Formula	Space group	System	Functional	Remark	E_vac − E_F [eV]
EuIn₄	C2/m	(100) surface, 11.1 Å thick film	DFT-r2SCAN	-	3.98
Co₇Ga₃	C2/m	(010) surface, 4.0 Å thick film	DFT-HSE06	doubtful: the cells may be in different spin or electronic states, so their differences needn't come from the stated change	4.34
ordered Hf₁.₅Zr₀.₅Pd	P4mm	(110) surface, 6.9 Å thick film	DFT-PBEsol	-	3.91
Fe₂Al	I4₁/amd	(001) surface, 22.3 Å thick film	DFT-r2SCAN	-	4.59
La₂PdGa₁₀	-	film with its surfaces parallel to the (101) planes, slab thickness of about 13 Å, surface indexed in the ordered cell	HSE12s	-	4.13
La₃Ag₂Al₄	-	film with its surfaces parallel to the (001) planes, ~8 Å thick, indexed on the ordered crystal's axes, outermost Al replaced by Mg	HSE12s	-	3.28
Mo₂Ni	I4/mcm	(101) surface, 5.5 Å thick film	DFT (LDA)	-	4.79
Sc₄RhGa₃	-	film with its surfaces parallel to the (110) planes, thickness ≈ 9 Å, Sn substituted for the outermost Ga	DFT-PBEsol	-	4.23
NbMo2	I4/mmm	(110) surface, 11.2 Å film	DFT-PBEsol	-	4.53
CoAsS	Pmn21	(010) surface, 9.1 Å film	r2SCAN+SOC	-	4.64
AuIn3	-	(100) film, about 10 Å thick	DFT-r2SCAN	-	3.99
VFeGa	I4mm	(110) surface, 18.1 Å film	DFT-PBEsol	-	4.75
CaCuAs	P-6m2	(11-20) surface, 6.1 Å thick film	mBEEF	-	3.85
Sc₄InC₂S	P-6m2	(11-20) surface, 5.0 Å thick film	HISS	-	3.38
Mg₄GaSn	P4/mmm	(101) surface, 7.6 Å thick film	DFT-PBEsol	-	3.83
Ta₅Pt	C2/m	(110) surface, 9.5 Å thick film	DFT-PBEsol	-	3.76